At the a constant relaxation time in r2SCAN level, Cu<sub>3</sub>VO<sub>4</sub> [I-42m] (temperature: 900, doping: 19) shows a thermoelectric power from the band structure alone for 10¹⁹ electrons/cm³ at 900 K of -378 μV/K and a Seebeck coefficient at 900 K and a hole concentration of 10¹⁹ cm⁻³ in the constant relaxation time approximation of 652 μV/K.